DFT results

When orthorhombic copper(I) tetrabromoaluminate (space group Cmmm) is calculated with PBE+D3(BJ), the enthalpy of formation is -0.90 eV/atom.
When orthorhombic barium carbonate (space group Pnma) is calculated with SCAN, the computed electronic band gap is 4.95 eV.
We ran PBE on NbTi3O8 (space group C222) (remark: doubtful) and found that its density of states within about 0.4 eV of the Fermi energy is 0.349 states/eV per atom and its near-E$_{F}$ spin polarization is 22.75 %.
When rhombohedral ordered Cd$_{0.5}$Zn$_{0.5}$Se (space group R3m) is calculated with PBE, the lowest zone-centre optic mode frequency (negative when imaginary) is 42.89 1/cm.
We ran r²SCAN on CrF2 (space group P21/c) (+0.75% uniaxial strain along [100]) and found that its average electron effective mass is 2.46 m₀.
When hexagonal Au1 Ga1 Hf1 (space group P-6m2) (+4.5% equibiaxial strain in (0001), other strain components zero) is calculated with PBEsol, the density of states within about 0.2 eV of the Fermi energy is 0.495 states/eV per atom.
We ran PBE+D3(BJ) on orthorhombic B5 Ga1 N4 P2 (space group Amm2) (4.5 GPa) and found that its unit-cell parameter a is 6.015 Å, its lattice constant b is 2.801 Å, its unit cell dimension c is 15.05 Å, its ρ$_{calc}$ is 3.167 g/cm³ and its avg. NN distance r$_{NN}$ is 1.564 Å.
We ran r²SCAN on trigonal ordered Sc$_{0.25}$In$_{0.25}$Al$_{0.5}$N (space group P3m1) and found that its average volume per atom is 12.7 A^3/atom.
We ran PBEsol on tetragonal Cl2 Cs1 I1 Ti1 (space group P4/mmm) (uniaxially strained by -0.75% along [100]) and found that its average volume per atom is 29.2 A^3/atom.
When MnSb (space group F-43m) is calculated with PBEsol, the enthalpy of formation is 0.60 eV/atom. As measured, MnSb (hexagonal, P63/mmc) has a formation enthalpy of -27.2 kJ/mol (298 K).
When monoclinic Al1 Ga1 In2 O1 S5 (space group Cm) (uniaxially strained by -1.2% along [010]) is calculated with r²SCAN, the longest S bond length in the first coordination shell is 2.802 Å and the ⟨ε$_{⊥}$⟩ is 0.287 %.
We ran MACE-MPA-0 (machine-learned potential) on tetragonal N2 O1 Zr2 (space group I4/mmm) and found that its average volume per atom is 18.3 A^3/atom.
We ran revPBE+D3(BJ) on trigonal Au1 Bi1 S2 (space group P3m1) and found that its enthalpy of formation is 0.01 eV/atom.
We ran TPSS on Ru3Cu2NiAl6 (space group Cmmm) (remark: doubtful: it includes the strain energy of another functional's geometry) and found that its enthalpy of formation is -0.58 eV/atom.
When rhombohedral Al3 In2 N7 Sc2 (space group R3m) (+3% equibiaxial strain in (0001)) is calculated with PBEsol, the relative change in the (0001) interplanar spacing is -1.186 %.
We ran PBEsol on monoclinic Nb1 V1 W2 (space group P2/m) (ordered, space group P2/m, 75% unlike pairs) and found that its average volume per atom is 15.5 A^3/atom.